First-principles data

r²SCAN+rVV10 predicts that L12 Fe3Ga(311) (6.5 Å thick film) has a net magnetic moment of 1.97 μB per atom.

MACE-MPA-0 (machine-learned potential) predicts that RhNi4Al5 (space group P4/mmm, No. 123) (remark: without LO-TO splitting) has a highest zone-center phonon frequency of 353 cm⁻¹.

PET-OMAD-S (machine-learned potential) predicts that a S-for-P substitution in La2Pd5P2 (space group P4/mmm, No. 123) (1 in every 8 substituted) has a substitution energy of 0.16 eV.

DFT (r2SCAN) predicts that a (010) slab of CaO2 (calcium dioxide) (space group C2/c, No. 15) (3.5 Å thick film) has an electron affinity of 2.00 eV.

hybrid DFT (HSE06) gives Mn2Co8Al3In3 (space group Pm, No. 6) a calculated band gap of 0.00 eV.

HSE06+D3(BJ) gives TiV2Se6 (space group C2/m, No. 12) (remark: doubtful: it includes the strain energy of another functional's geometry) a formation energy of -0.94 eV per atom.

EAM (force field) gives FeCo4 (space group P-6m2, No. 187) an elastic constant C44 of 56.09 GPa and a Poisson's ratio (Hill average) of 0.354.

DFT (r2SCAN) gives Ga2AlAs3(100) (space group C2, No. 5) (6.0 Å thick film) an ionization potential of 5.34 eV.

rSCAN gives Ba4Mg4PbGe3 (space group I4mm, No. 107) (remark: doubtful: it includes the strain energy of another functional's geometry) an energy of mixing from BaMgPb and BaMgGe in the P4/nmm structure of 14.79 meV/atom.

HSEsol gives Ca2Pd6As3 (space group P-62m, No. 189) a calculated band gap of 0.00 eV.

r²SCAN+D3(BJ) predicts that a neutral missing Ga atom (next to 3 As and 1 P) in In2GaPAs2 (space group P3m1, No. 156) (calculated in a cell of 48 atoms) (remark: doubtful: the moment doesn't fit the electron count, so bands are partly filled on this k-mesh) has a calculated gap between filled and empty levels of 0.000 eV.

DFT (r2SCAN) predicts that a F-for-O substitution in Ba2YSnO6 (space group Fm-3m, No. 225) (1 in every 18 substituted) has a substitution energy of -3.60 eV.

GAM predicts that the (100) surface of CaAl2Te4 (space group P4/nbm) (12.0 Å film) has an ionization potential of 5.50 eV.

hybrid DFT (HSE06) gives CdIn2O4 (cadmium indium oxide) (space group I4_1/amd, No. 141) a calculated widest gap near the Fermi level of 2.530 eV and a calculated gap between filled and empty levels of 2.530 eV.

DFT (LDA) predicts that Cu substituting for Ga in Ga2S2Te (space group I41md) (1 in 16) (remark: doubtful: the moment doesn't fit the electron count, so bands are partly filled on this k-mesh) has a net spin moment of the cell of 1.833 μB and a largest spin moment on one atom of 0.308 μB.

rVV10 predicts that an atomically thin sheet of TaSnSSe3 (space group Pm, No. 6) (1-layer-thick film) has a cleavage energy of 0.38 J/m².

BEEF-vdW predicts that In5P3As2 (space group R-3m, No. 166) (remark: doubtful: it includes the strain energy of another functional's geometry) has a formation energy of 0.03 eV per atom.

HSEsol predicts that a neutral C vacancy (9-fold site) in ZrCoC (space group P-62m) (27-atom cell) has a density of states within about 0.4 eV of the Fermi level of 0.245 states/eV per atom, a spin polarisation near the Fermi level of 17.45 %, a net spin moment of the cell of 11.12 μB and a largest spin moment on one atom of 1.572 μB.

DFT (r2SCAN) predicts that La6Pd9Au3Si2Sb10 (space group P1, No. 1) (intermediate defect pair) (remark: doubtful: the reference from which the result counts may be unsound) has an interaction energy of the pair (negative for attraction) of -0.156 eV.

hybrid DFT (HSE06) predicts that Ti2Ge (space group I4/mcm, No. 140) has a density of states within about 0.2 eV of the Fermi level of 0.342 states/eV per atom.

DFT (r2SCAN) gives a B-for-N substitution in NbCrN (space group P4/nmm, No. 129) (1 in every 8 substituted) a substitution energy of 2.26 eV.

hybrid DFT (HSE06) gives a neutral missing Al atom (next to 5 Ag, 3 Al and 4 Cu) in Ag2CuAl4 (space group Imm2, No. 44) (calculated in a cell of 35 atoms) a density of states within about 0.4 eV of the Fermi level of 0.287 states/eV per atom.

PET-MAD-S 1.6 (machine-learned potential) gives LaY2Lu3N6 (space group C2/m, No. 12) (remark: doubtful: the cell and its end members may not have kept one structure) an energy of mixing from LaY5N6 and LaLu5N6 in the C2/m structure of 7.709 meV/atom.

rVV10 gives Mn2Ga2Se5 (space group P-3m1, No. 164) (remark: not the ground state) a density of states within about 0.2 eV of the Fermi level of 0.283 states/eV per atom, a shear modulus (Hill average) of 18.59 GPa, a Young's modulus (Hill average) of 47.60 GPa, an elastic constant C11 of 71.56 GPa, an elastic constant C12 of 25.07 GPa and an elastic constant C13 of 17.56 GPa.

DFT (r2SCAN) gives Bi3PS3(010) (space group P2_1/m, No. 11) (8.1 Å thick film) an electron affinity of 4.25 eV.

vdW-DF-cx gives an Ag-for-Zn substitution in ZnCdTe2 (space group R3m, No. 160) (1 in every 7 substituted) (remark: doubtful: it includes the strain energy of another functional's geometry) a substitution energy of 1.23 eV.

DFT (PBEsol) predicts that Ga5P4Sb(100) (space group I-4, No. 82) (8.8 Å thick film) has a surface energy of 1.00 J/m².

HSE06+D3(BJ) predicts that a Bi-for-Sb substitution (site 2 of 2) in AuSb4Te7 (space group P-3m1, No. 164) (1 in every 12 substituted) has a substitution energy of -0.29 eV.

GAM predicts that a Sr-for-La substitution in LaRh3Ga2 (space group P6/mmm, No. 191) (1 in every 6 substituted) has a density of states within about 0.4 eV of the Fermi level of 0.577 states/eV per atom.

DFT (PBEsol) predicts that a La-for-Sr substitution in Sr2Pt3Sn (space group R-3m, No. 166) (1 in every 8 substituted) has a density of states within about 0.4 eV of the Fermi level of 0.468 states/eV per atom.

rVV10 predicts that an atomically thin sheet of Hf3TiSe8 (space group P2/m, No. 10) (1-layer-thick film) has an electron affinity of 5.38 eV.

MS1 predicts that K3RbCd2Cl4Br4 (space group Amm2) has a volume of 33.2 Å³ per atom.